Calculated properties

ZnSbN [Cm, no. 8]
functional: r²SCAN+rVV10
remark: has imaginary modes; without LO-TO splitting
highest zone-center phonon frequency: 2391 cm-1

BaSn(AsO4)2 [C2/m, no. 12]
functional: DFT-r2SCAN
remark: without LO-TO splitting
highest zone-center phonon frequency: 926 cm-1

Sr2CaAlO4F [Fmmm, no. 69]
functional: DFT-r2SCAN
remark: without LO-TO splitting
highest zone-center phonon frequency: 767 cm-1

KYb(BH4)4 [C2/c, no. 15]
functional: DFT-r2SCAN
remark: without LO-TO splitting
highest zone-center phonon frequency: 2589 cm-1

Cu6SnO8 [Fm-3m, no. 225]
functional: DFT-r2SCAN
remark: without LO-TO splitting
highest zone-center phonon frequency: 596 cm-1

RbSn2Cl5 [I4/mcm, no. 140]
functional: r²SCAN+rVV10
remark: has imaginary modes; without LO-TO splitting
highest zone-center phonon frequency: 256 cm-1

TiCoRuAl [F-43m, no. 216]
functional: DFT-r2SCAN
remark: without LO-TO splitting
highest zone-center phonon frequency: 343 cm-1

Sr3Ca3As4P2 [P-62m, no. 189]
functional: r²SCAN+rVV10
remark: without LO-TO splitting
highest zone-center phonon frequency: 355 cm-1

BiMg2AlO6 [R3, no. 146]
functional: DFT-r2SCAN
remark: without LO-TO splitting
highest zone-center phonon frequency: 660 cm-1

Ba3Ca2Si2N6 [C2/c]
functional: DFT-r2SCAN
remark: without LO-TO splitting
highest zone-center phonon frequency: 828 cm-1

Cu2ZnSiSe4 [Pmn21, no. 31]
functional: DFT-r2SCAN
remark: without LO-TO splitting
highest zone-center phonon frequency: 413 cm-1

Zr4Rh2N [Fd-3m]
functional: DFT-r2SCAN
remark: has imaginary modes; without LO-TO splitting
highest zone-center phonon frequency: 478 cm-1

Mg30ZnNiO32 [P4/mmm, no. 123]
functional: r²SCAN+U
remark: without LO-TO splitting
highest zone-center phonon frequency: 631 cm-1

TlNbF6 [Fm-3m]
functional: DFT-r2SCAN
remark: has imaginary modes; without LO-TO splitting
highest zone-center phonon frequency: 673 cm-1

NaInBr4 [P212121]
functional: r²SCAN+rVV10
remark: without LO-TO splitting
highest zone-center phonon frequency: 245 cm-1

PdPtF6 [P21/c, no. 14]
functional: DFT-r2SCAN
remark: without LO-TO splitting
highest zone-center phonon frequency: 575 cm-1

Ba3Ca2(PO4)3F [P63/m]
functional: DFT-r2SCAN
remark: has imaginary modes; without LO-TO splitting
highest zone-center phonon frequency: 1077 cm-1

Y3Ge4 [Cmcm, no. 63]
functional: DFT-r2SCAN
remark: has imaginary modes; without LO-TO splitting
highest zone-center phonon frequency: 222 cm-1

Cs2KRh(CN)6 [P21/c, no. 14]
functional: DFT-r2SCAN
remark: without LO-TO splitting
highest zone-center phonon frequency: 2221 cm-1

cubic double perovskite Sr2CrTaO6
functional: PBEsol+U
remark: has imaginary modes; without LO-TO splitting
highest zone-center phonon frequency: 860 cm-1

CaZn(AsO4)F [C2/c, no. 15]
functional: DFT-r2SCAN
remark: has imaginary modes; without LO-TO splitting
highest zone-center phonon frequency: 848 cm-1

SrYO(BO3) [Pnma, no. 62]
functional: DFT-r2SCAN
remark: without LO-TO splitting
highest zone-center phonon frequency: 1331 cm-1

Ga2TeSe2 [I41md, no. 109]
functional: r²SCAN+rVV10
remark: without LO-TO splitting
highest zone-center phonon frequency: 288 cm-1

MnV2TeO7 [P-1, no. 2]
functional: r²SCAN+U
remark: without LO-TO splitting
highest zone-center phonon frequency: 915 cm-1